DFT results

the reaction Rh(EtCp)(cod)* → Rh(EtCp)* + cod* on Rh(111) precovered with 10.2 H per nm², 1.57 nm² cell, cod: 1,5-cyclooctadiene / rev-vdW-DF2 (remark: this method missed its lab check on clean surfaces' barriers; DFT didn't follow the whole path) / transition-state energy relative to the adsorbed reactant: 1.49 eV
cleavage of CH₃CH₂OH* into CH₃CHOH* and H* on the (0001) face of ruthenium predosed with 1.9 chd per square nanometre, 1.59 nm² cell, chd: 1,3-cyclohexadiene / rev-vdW-DF2 (remark: this method missed its lab check on clean surfaces' barriers) / transition-state energy relative to the adsorbed reactant: 0.72 eV / activation barrier for the back reaction starting from separately adsorbed products: 0.93 eV